Relaxed structures from a DFT study of these cases:
- an O vacancy with added F near the interface of Al2O3 on As-terminated In0.5Ga0.5As(001)
- an O vacancy near the interface of Al2O3 on As-terminated In0.5Ga0.5As(001)

They can include metastable forms and reference structures, such as a clean host or a free molecule. Learned potentials proposed many of the starting structures, and made any amorphous part.

A periodic cell (Al58As56FGa24H4In24O80, net moment 1 μB), relaxed in HSE06:
247
Lattice="11.849 0 0 0 11.7451 0 -0.5169 -0.4714 31.2563" pbc="T T T"
As 0.925 0.735 0.248
As 7.965 2.088 0.2
As 4.175 4.752 0.229
As 8.129 7.755 0.285
As 10.692 4.896 0.443
H 5.276 5.788 0.392
As 0.699 6.559 0.535
As 3.484 9.365 0.646
As 9.613 9.705 0.646
In -0.011 2.789 1.56
In 5.819 8.756 1.552
Ga 2.686 11.499 1.601
Ga 8.547 0.037 1.719
In 5.759 2.976 1.662
Ga 2.663 5.762 1.915
Ga 9.03 5.971 1.892
In 11.711 8.661 1.905
As 4.156 1.339 3.004
As 10.116 1.416 3.096
As 7.418 4.434 3.115
As 4.232 7.233 3.188
As 7.286 10.208 3.2
As 1.452 4.148 3.294
As 1.434 10.169 3.309
As 10.175 7.323 3.532
In 5.701 -0.045 4.633
Ga 8.732 2.856 4.575
Ga 2.894 2.756 4.667
In 5.762 5.755 4.687
Ga 2.851 8.676 4.679
In 11.628 11.663 4.658
In 11.764 5.677 4.774
Ga 8.688 8.796 4.77
As 1.465 1.328 6.123
As 7.364 1.391 6.082
As 4.181 10.187 6.142
As 4.223 4.237 6.155
As 10.074 4.258 6.156
As 1.499 7.215 6.168
As 7.329 7.261 6.163
As 10.092 10.221 6.199
Ga 8.723 -0.051 7.599
In -0.122 2.813 7.592
In 5.815 2.812 7.64
Ga 2.853 5.733 7.594
Ga 8.728 5.787 7.595
In 5.769 8.738 7.643
In 11.718 8.696 7.606
Ga 2.812 11.622 7.617
As 4.201 1.338 9.092
As 10.121 1.365 9.067
As 1.468 4.297 9.06
As 7.381 4.325 9.092
As 4.192 7.208 9.067
As 10.107 7.237 9.078
As 1.459 10.16 9.095
As 7.391 10.211 9.083
In -0.136 -0.1 10.543
Ga 2.831 2.83 10.524
Ga 8.781 2.857 10.51
In -0.148 5.745 10.525
Ga 2.827 8.654 10.531
Ga 8.759 8.741 10.549
In 5.824 -0.087 10.584
In 5.767 5.774 10.571
As 1.43 1.418 11.998
As 7.431 1.44 12.017
As 10.167 4.236 12.021
As 4.192 4.264 12.04
As 1.422 7.21 12.002
As 7.378 7.254 12.003
As 4.248 10.099 11.963
As 10.147 10.197 12.043
Ga 2.858 -0.121 13.283
Ga 2.739 5.692 13.45
Ga 8.768 5.74 13.372
Ga 8.838 0.022 13.478
In 5.847 2.866 13.545
In -0.121 8.696 13.513
In -0.131 2.813 13.616
In 5.831 8.71 13.552
As 4.201 1.268 14.79
As 1.513 10.283 14.811
As 4.091 7.163 14.855
As 10.047 7.174 14.875
As 7.49 10.314 14.879
As 7.473 4.384 15.002
As 1.426 4.299 15.124
As 10.19 1.354 15.194
Ga 2.946 8.871 16.23
Ga 8.893 8.85 16.302
In 5.726 -0.156 16.362
Ga 2.807 2.569 16.354
In 5.789 5.88 16.355
In 11.572 5.817 16.508
In 0.037 -0.196 16.621
Ga 8.765 2.922 16.563
As 4.63 3.755 17.516
As 0.842 8.004 17.472
As 6.692 8.056 17.488
As 2.243 0.666 17.848
As 4.744 9.617 17.798
As 7.275 1.453 17.9
As 10.756 9.507 17.919
H 8.292 0.337 18.041
As 10.053 4.522 18.273
H 1.186 7.726 18.921
Al 3.168 4.004 19.328
Al 4.932 2.048 19.453
O 9.605 -0.283 19.776
O 1.513 4.495 19.788
O 6.876 5.947 19.805
O 4.714 0.428 19.947
O -0.035 1.889 19.93
Al -0.11 3.669 19.886
Al 6.913 7.882 19.901
Al 8.628 5.736 19.962
Al 1.465 0.916 20.138
O 6.918 9.655 20.175
O 8.766 7.508 20.389
O 9.204 2.324 20.527
O 3.861 5.203 20.506
Al 10.422 0.983 20.559
Al 7.502 1.811 20.611
O 6.066 2.88 20.606
Al 8.32 10.667 20.551
Al 5.633 10.9 20.621
Al 5.489 5.786 20.871
O 7.144 0.149 21.073
Al 2.187 5.731 21.093
O 5.46 7.556 21.09
O 0.854 11.406 21.146
F 2.269 2.027 21.309
O 2.651 7.454 21.431
O 11.164 3.812 21.606
O 8.732 4.973 21.585
O 0.453 6.283 21.594
Al 9.792 8.223 21.691
O -0.356 8.759 21.903
O 9.123 9.858 21.899
Al 9.353 3.358 21.983
Al 4.125 8.347 22.002
O 4.663 10.119 21.969
O 10.43 0.754 22.354
O 7.679 2.482 22.447
Al 5.98 3.312 22.389
O 6.216 5.124 22.384
Al 1.089 7.766 22.384
Al 0.537 10.289 22.387
O 1.99 4.599 22.506
O 4.343 2.748 22.694
Al 0.223 4.909 22.651
Al 2.622 2.997 22.858
Al 7.87 5.887 22.909
O 9.205 7.157 22.996
O 1.88 9.352 23.017
Al 9.66 10.833 23.264
Al 11.245 1.843 23.485
O 1.077 2.359 23.555
Al 4.74 11.005 23.586
O 9.959 3.043 23.675
O 4.085 7.742 23.707
O 5.844 0.737 23.773
O 11.353 10.727 23.84
O 8.388 0.028 23.994
Al 7.41 1.526 23.988
O 3.474 0.528 24.134
O 1.246 7.231 24.086
O 7.031 7.046 24.242
O 6.214 3.107 24.297
O 11.442 5.134 24.318
Al 4.598 1.962 24.41
O 8.273 4.885 24.369
O 6.063 10 24.367
O 8.97 9.439 24.528
Al 8.738 7.71 24.634
Al 2.545 8.549 24.556
O 3.09 3.257 24.745
Al 5.339 7.158 24.784
O 3.698 9.971 24.839
Al 9.903 4.36 24.908
Al 7.635 10.468 24.965
Al 6.65 4.621 25.084
O -0.389 1.439 25.231
O 5.065 5.437 25.231
Al 0.807 6.043 25.342
Al 1.433 2.413 25.353
Al -0.241 -0.332 25.451
Al 2.96 -0.299 25.671
O 7.941 1.681 25.766
Al 3.566 4.586 25.841
O 9.559 6.951 25.936
O 1.284 10.741 25.931
O 2.458 5.882 25.979
Al 5.254 9.825 25.986
O 4.924 1.989 26.247
O 2.375 1.27 26.342
O 5.264 8.062 26.313
O 2.18 8.428 26.31
O 9.826 3.506 26.432
O 0.886 3.7 26.35
O 10.188 -0.134 26.505
Al 9.647 1.644 26.48
O 7.043 10.226 26.597
Al 6.575 2.326 26.705
O 6.791 4.101 26.735
O 0.278 6.677 26.911
O 4.36 11.099 26.866
Al 10.572 7.499 27.243
O 11.128 9.19 27.305
Al 1.102 9.539 27.348
Al 3.483 2.027 27.538
O 3.48 3.842 27.487
Al 2.114 6.975 27.487
Al 10.574 10.751 28.026
Al 1.061 3.644 28.075
Al 5.176 7.594 28.053
O 9.412 1.888 28.279
Al 9.66 3.679 28.253
Al 6.734 4.818 28.343
O 3.798 6.511 28.271
Al 7.641 10.003 28.264
O 6.911 2.015 28.378
O 6.556 6.554 28.438
O 8.348 8.444 28.38
O 0.419 11.103 28.384
Al 4.726 11.212 28.626
O 1.831 2.116 28.663
O 11.297 4.073 28.746
O 1.766 8.44 28.659
O 8.437 4.877 28.766
O 1.642 5.265 28.769
O 10.303 6.729 28.839
O 4.686 9.143 28.772
O 9.014 11.065 28.777
O 4.447 1.322 28.885
Al 3.586 4.877 29
O 6.511 11.175 28.996
Al 8.025 0.81 29.143
Al 8.404 6.84 29.103
O 5.414 4.064 29.219
O 2.953 11.027 29.181
Al 1.521 0.435 29.352
Al -0.15 5.698 29.412
Al 3.05 9.268 29.582
Al 5.688 2.322 29.654
H 9.524 9.414 30.473

A periodic cell (Al58As56FGa24H4In24O80, charge -1), relaxed in HSE06:
247
Lattice="11.849 0 0 0 11.7451 0 -0.5169 -0.4714 31.2563" pbc="T T T"
As 0.92 0.746 0.248
As 7.977 2.087 0.186
As 4.195 4.77 0.23
As 8.135 7.77 0.28
As 10.736 4.954 0.444
H 5.296 5.81 0.362
As 0.747 6.613 0.534
As 9.624 9.718 0.639
As 3.482 9.382 0.656
In 0.008 2.822 1.548
In 5.827 8.782 1.548
Ga 2.696 11.528 1.598
Ga 8.562 0.06 1.712
In 5.778 3.007 1.66
Ga 2.693 5.796 1.917
Ga 9.048 6.009 1.887
In 11.728 8.699 1.908
As 4.169 1.372 2.994
As 10.131 1.452 3.08
As 7.441 4.467 3.103
As 4.253 7.267 3.191
As 7.295 10.242 3.188
As 1.469 4.183 3.284
As 1.448 10.209 3.311
As 10.191 7.357 3.528
In 5.714 -0.007 4.629
Ga 8.751 2.893 4.569
In 11.643 -0.033 4.655
Ga 2.909 2.796 4.661
In 5.788 5.792 4.683
Ga 2.867 8.717 4.679
In -0.067 5.712 4.772
Ga 8.701 8.837 4.763
As 1.475 1.379 6.115
As 7.374 1.439 6.067
As 4.236 4.283 6.141
As 10.085 4.301 6.148
As 4.191 10.234 6.137
As 1.51 7.261 6.158
As 7.34 7.31 6.154
As 10.101 10.27 6.184
Ga 2.823 -0.068 7.615
Ga 8.734 0 7.591
In -0.11 2.861 7.596
In 5.83 2.865 7.632
Ga 2.866 5.783 7.587
Ga 8.737 5.837 7.59
In -0.121 8.749 7.596
In 5.78 8.788 7.644
As 1.477 4.357 9.047
As 4.207 1.406 9.076
As 10.124 1.417 9.058
As 7.386 4.383 9.083
As 4.198 7.26 9.057
As 10.11 7.297 9.057
As 1.46 10.22 9.079
As 7.396 10.275 9.07
In -0.133 -0.043 10.546
Ga 2.847 2.904 10.524
Ga 8.785 2.914 10.51
In -0.147 5.807 10.509
Ga 2.829 8.716 10.519
Ga 8.764 8.804 10.54
In 5.831 -0.012 10.575
In 5.769 5.829 10.577
As 4.249 10.173 11.928
As 1.441 1.485 11.972
As 7.424 1.513 12.013
As 10.172 4.304 12
As 1.411 7.28 11.975
As 7.386 7.32 11.982
As 10.144 10.255 12.035
As 4.193 4.336 12.052
Ga 2.866 -0.052 13.27
Ga 8.765 5.799 13.366
Ga 8.833 0.089 13.474
Ga 2.724 5.786 13.453
In -0.124 8.753 13.517
In 5.839 8.794 13.52
In -0.103 2.896 13.594
In 5.859 2.943 13.58
As 4.181 1.345 14.779
As 4.059 7.322 14.805
As 1.495 10.368 14.786
As 10.038 7.236 14.873
As 7.47 10.385 14.869
As 7.431 4.533 14.997
As 10.197 1.446 15.137
As 1.438 4.373 15.113
Ga 2.918 8.985 16.246
Ga 8.852 8.903 16.303
In 5.686 -0.081 16.353
Ga 2.911 2.725 16.407
In 5.589 5.936 16.366
Ga 8.763 3.039 16.479
In -0.271 5.873 16.501
In 0.029 -0.097 16.597
As 4.749 3.818 17.527
As 0.822 8.082 17.454
As 6.654 8.084 17.485
H 8.468 0.409 17.709
As 7.363 1.455 17.749
As 2.228 0.721 17.807
As 4.751 9.706 17.83
As 10.735 9.591 17.882
As 10.085 4.526 18.259
H 1.167 7.817 18.904
Al 3.256 3.867 19.367
O 9.545 -0.292 19.763
O 1.537 4.445 19.77
O 6.897 5.905 19.791
O -0.069 1.841 19.922
Al -0.076 3.629 19.867
Al 6.91 7.832 19.894
Al 8.647 5.697 19.958
Al 1.408 0.816 20.09
Al 7.436 1.725 20.207
O 6.891 9.593 20.222
O 4.476 0.363 20.375
O 8.77 7.474 20.383
Al 10.366 0.97 20.548
O 9.113 2.282 20.523
O 3.87 5.223 20.497
Al 8.276 10.638 20.536
Al 4.408 2.052 20.57
Al 5.572 10.827 20.638
O 6.101 2.784 20.694
Al 5.501 5.724 20.846
O 7.088 0.145 20.952
Al 2.194 5.666 21.052
O 5.48 7.488 21.1
O 0.741 11.293 21.058
O 2.642 7.405 21.438
F 2.152 1.748 21.483
O 11.153 3.741 21.585
O 8.74 4.934 21.583
O 0.455 6.225 21.588
Al 9.767 8.189 21.692
O 11.47 8.692 21.912
O 9.108 9.838 21.889
Al 9.298 3.287 21.993
Al 4.138 8.252 22.005
O 4.685 9.992 22.021
O 10.398 0.743 22.358
Al 6.091 3.265 22.433
O 6.223 5.083 22.388
Al 1.084 7.709 22.37
Al 0.513 10.225 22.352
O 4.337 2.614 22.489
O 1.981 4.525 22.488
O 7.743 2.52 22.638
Al 0.208 4.844 22.627
Al 2.599 2.929 22.852
Al 7.866 5.838 22.899
O 9.185 7.114 22.994
O 1.858 9.321 23.013
Al 9.666 10.827 23.226
Al 11.232 1.826 23.484
O 1.064 2.328 23.606
Al 4.744 10.941 23.579
O 10.004 3.053 23.682
O 4.072 7.689 23.724
O 5.849 0.698 23.776
O 11.347 10.697 23.817
O 8.394 -0.046 24.02
Al 7.435 1.443 23.997
O 3.483 0.481 24.134
O 1.247 7.206 24.081
O 6.061 3.112 24.308
O -0.401 5.115 24.31
O 7.022 7.003 24.267
Al 4.606 1.896 24.438
O 8.249 4.845 24.378
O 6.069 9.962 24.39
Al 2.537 8.515 24.537
O 8.984 9.365 24.546
Al 8.735 7.644 24.639
O 3.156 3.198 24.687
Al 5.334 7.135 24.799
O 3.697 9.929 24.844
Al 9.899 4.355 24.903
Al 7.656 10.387 24.982
Al 6.62 4.599 25.079
O 11.411 1.393 25.243
O 5.051 5.428 25.263
Al 0.803 6.024 25.32
Al 1.422 2.356 25.367
Al -0.266 11.359 25.435
Al 2.956 -0.348 25.668
O 7.943 1.665 25.753
Al 3.566 4.542 25.821
O 9.567 6.872 25.935
O 1.268 10.71 25.93
O 2.444 5.827 25.969
Al 5.256 9.795 25.997
O 2.385 1.228 26.336
O 4.93 1.91 26.271
O 5.262 8.036 26.331
O 2.171 8.392 26.299
Al 9.67 1.612 26.448
O 9.83 3.484 26.424
O 0.904 3.642 26.359
O 10.17 -0.194 26.5
O 7.045 10.192 26.615
Al 6.577 2.29 26.702
O 6.78 4.064 26.729
O 0.284 6.635 26.906
O 4.347 11.053 26.88
Al 10.575 7.444 27.239
O 11.123 9.139 27.304
Al 1.095 9.498 27.341
Al 3.491 1.98 27.543
O 3.49 3.795 27.468
Al 2.11 6.94 27.469
Al 10.566 10.703 28.019
Al 1.055 3.594 28.083
Al 5.167 7.556 28.061
Al 9.654 3.643 28.23
O 9.419 1.849 28.254
Al 6.727 4.781 28.337
O 3.786 6.471 28.261
Al 7.638 9.965 28.278
O 6.917 1.975 28.372
O 6.549 6.516 28.449
O 8.35 8.405 28.38
O 0.408 11.057 28.388
Al 4.722 11.172 28.638
O 1.835 2.069 28.66
O 11.288 4.022 28.747
O 1.765 8.402 28.652
O 8.43 4.835 28.765
O 1.639 5.199 28.784
O 10.3 6.681 28.837
O 4.678 9.1 28.791
O 9.015 11.027 28.785
O 4.447 1.281 28.901
Al 3.573 4.834 28.985
O 6.506 11.133 29.011
Al 8.042 0.784 29.134
Al 8.403 6.803 29.104
O 5.41 4.019 29.211
O 2.943 10.992 29.181
Al 1.512 0.394 29.349
Al -0.168 5.641 29.438
Al 5.696 2.282 29.65
Al 3.037 9.233 29.583
H 9.541 9.416 30.468
